With r2SCAN, we obtain for orthorhombic GaCoV2 in Immm, orthorhombic (remark: metallic, and in good metals electrons carry most of the heat) a K/G of 2.27, a longitudinal wave velocity of 6.07 km/s, a transverse elastic wave velocity vt of 3.20 km/s, a mean acoustic wave velocity of 3.57 km/s, a Debye temperature (ΘD) of 455 K and a κL,min of 1.3 W m⁻¹ K⁻¹.

With r2SCAN, we obtain for orthorhombic Ir3Cr in Pmmn, orthorhombic (remark: metallic, and in good metals electrons carry most of the heat) a K/G of 1.79, a longitudinal wave velocity of 5.23 km/s, a transverse elastic wave velocity vt of 2.96 km/s, a mean acoustic wave velocity of 3.29 km/s, a Debye temperature (ΘD) of 409 K and a κL,min of 1.1 W m⁻¹ K⁻¹.

With r2SCAN, we obtain for RuPtP in Pnma (remark: metallic, and in good metals electrons carry most of the heat) a K/G of 2.94, a longitudinal wave velocity of 5.26 km/s, a transverse elastic wave velocity vt of 2.54 km/s, a mean acoustic wave velocity of 2.86 km/s, a Debye temperature (ΘD) of 349 K and a κL,min of 0.97 W m⁻¹ K⁻¹.

With r2SCAN, we obtain for orthorhombic PdLaCaSi3 in Fmmm, orthorhombic (remark: metallic, and in good metals electrons carry most of the heat) a K/G of 1.60, a longitudinal wave velocity of 5.79 km/s, a transverse elastic wave velocity vt of 3.38 km/s, a mean acoustic wave velocity of 3.75 km/s, a Debye temperature (ΘD) of 402 K and a κL,min of 0.90 W m⁻¹ K⁻¹.

With r2SCAN, we obtain for tetragonal In6CoCa in P4/mmm, tetragonal (remark: metallic, and in good metals electrons carry most of the heat) a K/G of 2.33, a longitudinal wave velocity of 3.52 km/s, a transverse elastic wave velocity vt of 1.84 km/s, a mean acoustic wave velocity of 2.06 km/s, a Debye temperature (ΘD) of 212 K and a κL,min of 0.48 W m⁻¹ K⁻¹.

Calculations on orthorhombic TaBa2O3N in Immm, orthorhombic with r2SCAN yield a K/G of 1.93, a longitudinal wave velocity of 5.25 km/s, a transverse elastic wave velocity vt of 2.91 km/s, a mean acoustic wave velocity of 3.24 km/s, a Debye temperature (ΘD) of 381 K and a κL,min of 0.96 W m⁻¹ K⁻¹.

Calculations on tetragonal Zn5AuNi4 in P4/mmm, tetragonal with r2SCAN (remark: metallic, and in good metals electrons carry most of the heat) yield a K/G of 3.18, a longitudinal wave velocity of 4.71 km/s, a transverse elastic wave velocity vt of 2.22 km/s, a mean acoustic wave velocity of 2.50 km/s, a Debye temperature (ΘD) of 321 K and a κL,min of 0.95 W m⁻¹ K⁻¹.

With r2SCAN, we obtain for tetragonal Zn4CoY5 in P4/mmm, tetragonal (remark: metallic, and in good metals electrons carry most of the heat) a K/G of 1.73, a longitudinal wave velocity of 4.54 km/s, a transverse elastic wave velocity vt of 2.59 km/s, a mean acoustic wave velocity of 2.88 km/s, a Debye temperature (ΘD) of 306 K and a κL,min of 0.69 W m⁻¹ K⁻¹.

Calculations on tetragonal PtBaGeSi2 in I4mm, tetragonal with r2SCAN (remark: metallic, and in good metals electrons carry most of the heat) yield a K/G of 1.66, a longitudinal wave velocity of 4.60 km/s, a transverse elastic wave velocity vt of 2.66 km/s, a mean acoustic wave velocity of 2.95 km/s, a Debye temperature (ΘD) of 321 K and a κL,min of 0.74 W m⁻¹ K⁻¹.

With r2SCAN, we obtain for orthorhombic Sc2ZnS4 in Pnma, orthorhombic a K/G of 2.02, a longitudinal wave velocity of 6.32 km/s, a transverse elastic wave velocity vt of 3.45 km/s, a mean acoustic wave velocity of 3.85 km/s, a Debye temperature (ΘD) of 417 K and a κL,min of 0.97 W m⁻¹ K⁻¹.

With r2SCAN, we obtain for tetragonal InCo13La6 in I4/mcm, tetragonal (remark: metallic, and in good metals electrons carry most of the heat) a K/G of 3.15, a longitudinal wave velocity of 3.76 km/s, a transverse elastic wave velocity vt of 1.77 km/s, a mean acoustic wave velocity of 2.00 km/s, a Debye temperature (ΘD) of 223 K and a κL,min of 0.57 W m⁻¹ K⁻¹.

With r2SCAN, we obtain for V6NiPt in Pm-3 (remark: metallic, and in good metals electrons carry most of the heat) a K/G of 1.92, a longitudinal wave velocity of 6.28 km/s, a transverse elastic wave velocity vt of 3.48 km/s, a mean acoustic wave velocity of 3.88 km/s, a Debye temperature (ΘD) of 489 K and a κL,min of 1.3 W m⁻¹ K⁻¹.

Calculations on KNa2GaO3 in Pnma with r2SCAN yield a K/G of 1.69, a longitudinal wave velocity of 5.82 km/s, a transverse elastic wave velocity vt of 3.35 km/s, a mean acoustic wave velocity of 3.72 km/s, a Debye temperature (ΘD) of 455 K and a κL,min of 1.2 W m⁻¹ K⁻¹.

With r2SCAN, we obtain for orthorhombic PtF4 in Fdd2, orthorhombic a K/G of 2.11, a longitudinal wave velocity of 3.12 km/s, a transverse elastic wave velocity vt of 1.68 km/s, a mean acoustic wave velocity of 1.88 km/s, a Debye temperature (ΘD) of 240 K and a κL,min of 0.66 W m⁻¹ K⁻¹.

With r2SCAN, we obtain for hexagonal Ni3MnSc2 in P6_3/mmc, hexagonal (remark: metallic, and in good metals electrons carry most of the heat) a K/G of 2.01, a longitudinal wave velocity of 5.87 km/s, a transverse elastic wave velocity vt of 3.21 km/s, a mean acoustic wave velocity of 3.58 km/s, a Debye temperature (ΘD) of 440 K and a κL,min of 1.2 W m⁻¹ K⁻¹.

With r2SCAN+rVV10, we obtain for Ba2P2Se6 in P21/c a K/G of 2.20, a longitudinal wave velocity of 3.12 km/s, a transverse elastic wave velocity vt of 1.66 km/s, a mean acoustic wave velocity of 1.86 km/s, a Debye temperature (ΘD) of 181 K and a κL,min of 0.38 W m⁻¹ K⁻¹.

With r2SCAN, we obtain for gamma-AlLiO2 a K/G of 1.84, a longitudinal wave velocity of 8.12 km/s, a transverse elastic wave velocity vt of 4.56 km/s, a mean acoustic wave velocity of 5.07 km/s, a Debye temperature (ΘD) of 692 K and a κL,min of 2.0 W m⁻¹ K⁻¹. In the lab, AlLiO2 (phase not stated) shows a Debye temperature of 676 K (calorimetric, low-temperature heat capacity).

With r2SCAN, we obtain for Sc2Ti3Ga4 in P21/c (remark: metallic, and in good metals electrons carry most of the heat) a K/G of 1.72, a longitudinal wave velocity of 5.90 km/s, a transverse elastic wave velocity vt of 3.37 km/s, a mean acoustic wave velocity of 3.75 km/s, a Debye temperature (ΘD) of 427 K and a κL,min of 1.0 W m⁻¹ K⁻¹.

Calculations on monoclinic RuAg2O2F4 in C2/m, monoclinic with r2SCAN+rVV10 yield a K/G of 3.94, a longitudinal wave velocity of 2.55 km/s, a transverse elastic wave velocity vt of 1.11 km/s, a mean acoustic wave velocity of 1.25 km/s, a Debye temperature (ΘD) of 156 K and a κL,min of 0.47 W m⁻¹ K⁻¹.

With r2SCAN, we obtain for orthorhombic Al3CuSc2YGe2 in Amm2, orthorhombic (remark: metallic, and in good metals electrons carry most of the heat) a K/G of 1.54, a longitudinal wave velocity of 6.13 km/s, a transverse elastic wave velocity vt of 3.62 km/s, a mean acoustic wave velocity of 4.01 km/s, a Debye temperature (ΘD) of 455 K and a κL,min of 1.1 W m⁻¹ K⁻¹.

Calculations on orthorhombic Ba6SbS4 in Cmcm, orthorhombic with r2SCAN+rVV10 (remark: metallic, and in good metals electrons carry most of the heat) yield a K/G of 1.81, a longitudinal wave velocity of 3.73 km/s, a transverse elastic wave velocity vt of 2.10 km/s, a mean acoustic wave velocity of 2.34 km/s, a Debye temperature (ΘD) of 211 K and a κL,min of 0.40 W m⁻¹ K⁻¹.

Calculations on orthorhombic La4Si7 in C222_1, orthorhombic with r2SCAN (remark: metallic, and in good metals electrons carry most of the heat) yield a K/G of 1.74, a longitudinal wave velocity of 5.27 km/s, a transverse elastic wave velocity vt of 3.00 km/s, a mean acoustic wave velocity of 3.34 km/s, a Debye temperature (ΘD) of 348 K and a κL,min of 0.77 W m⁻¹ K⁻¹.

Calculations on monoclinic Zn2IrLa2 in C2/m, monoclinic with r2SCAN (remark: metallic, and in good metals electrons carry most of the heat) yield a K/G of 3.01, a longitudinal wave velocity of 3.28 km/s, a transverse elastic wave velocity vt of 1.57 km/s, a mean acoustic wave velocity of 1.77 km/s, a Debye temperature (ΘD) of 183 K and a κL,min of 0.43 W m⁻¹ K⁻¹.

With r2SCAN, we obtain for monoclinic V2Cu2O7 in C2/c, monoclinic a K/G of 1.78, a longitudinal wave velocity of 4.61 km/s, a transverse elastic wave velocity vt of 2.61 km/s, a mean acoustic wave velocity of 2.91 km/s, a Debye temperature (ΘD) of 377 K and a κL,min of 1.0 W m⁻¹ K⁻¹.

Calculations on orthorhombic AuLaBaS3 in Pnma, orthorhombic with r2SCAN+rVV10 yield a K/G of 2.22, a longitudinal wave velocity of 3.73 km/s, a transverse elastic wave velocity vt of 1.98 km/s, a mean acoustic wave velocity of 2.21 km/s, a Debye temperature (ΘD) of 224 K and a κL,min of 0.49 W m⁻¹ K⁻¹.

Calculations on tetragonal MnCaSi in P4/nmm, tetragonal with r2SCAN+rVV10 yield a K/G of 1.30, a longitudinal wave velocity of 6.05 km/s, a transverse elastic wave velocity vt of 3.73 km/s, a mean acoustic wave velocity of 4.12 km/s, a Debye temperature (ΘD) of 448 K and a κL,min of 1.0 W m⁻¹ K⁻¹.

With r2SCAN, we obtain for BaMgTe2O7 in Ama2 a K/G of 1.78, a longitudinal wave velocity of 5.14 km/s, a transverse elastic wave velocity vt of 2.91 km/s, a mean acoustic wave velocity of 3.24 km/s, a Debye temperature (ΘD) of 398 K and a κL,min of 1.0 W m⁻¹ K⁻¹.

Calculations on orthorhombic GaPtEr in Pnma, orthorhombic with r2SCAN (remark: metallic, and in good metals electrons carry most of the heat) yield a K/G of 3.59, a longitudinal wave velocity of 3.74 km/s, a transverse elastic wave velocity vt of 1.68 km/s, a mean acoustic wave velocity of 1.90 km/s, a Debye temperature (ΘD) of 212 K and a κL,min of 0.56 W m⁻¹ K⁻¹.

Calculations on TaAuZn2 in P4/mmm with r2SCAN (remark: metallic, and in good metals electrons carry most of the heat) yield a K/G of 2.78, a longitudinal wave velocity of 4.12 km/s, a transverse elastic wave velocity vt of 2.03 km/s, a mean acoustic wave velocity of 2.28 km/s, a Debye temperature (ΘD) of 271 K and a κL,min of 0.73 W m⁻¹ K⁻¹.

Calculations on Ag2CrF7 in C2/c with r2SCAN+U yield a K/G of 2.46, a longitudinal wave velocity of 4.22 km/s, a transverse elastic wave velocity vt of 2.17 km/s, a mean acoustic wave velocity of 2.43 km/s, a Debye temperature (ΘD) of 313 K and a κL,min of 0.89 W m⁻¹ K⁻¹.

With r2SCAN, we obtain for BaAg2Ga2 in P4/nmm (remark: metallic, and in good metals electrons carry most of the heat) a K/G of 4.50, a longitudinal wave velocity of 3.19 km/s, a transverse elastic wave velocity vt of 1.32 km/s, a mean acoustic wave velocity of 1.49 km/s, a Debye temperature (ΘD) of 155 K and a κL,min of 0.40 W m⁻¹ K⁻¹.

With r2SCAN+rVV10, we obtain for monoclinic SnHgAg2Te2S2 in C2, monoclinic a K/G of 3.36, a longitudinal wave velocity of 3.10 km/s, a transverse elastic wave velocity vt of 1.43 km/s, a mean acoustic wave velocity of 1.61 km/s, a Debye temperature (ΘD) of 158 K and a κL,min of 0.36 W m⁻¹ K⁻¹.